amorphous SiO2 surface with 4.1 fluorine atoms per square nanometer, etch step (*O)3SiF + HF(g) + H2O(g) → (*O)2SiF2 + *OH + H2O(g) (HF breaking the Si-O back bond, with H2O as the proton's relay), Si site with initial bond lengths Si-F 1.56 Å and Si-O 1.61, 1.62, 1.64 Å, breaking the 1.64 Å bond, 1.45 nm² cell | transition-state theory on r²SCAN+rVV10 (remark: this method missed its lab check on barriers; one patch of a glass that a learned potential made; one site of one small amorphous model; the surface is metastable, as it has a lower form) | base-10 logarithm of the first-order rate constant in s⁻¹ for reaction of the adsorbed reactant at 25 °C: -3.4 | base-10 logarithm of the first-order rate constant in s⁻¹ for reaction of the adsorbed reactant at 250 °C: 2.9 | base-10 logarithm of the first-order rate constant in s⁻¹ for reaction of the adsorbed reactant at 600 °C: 6.2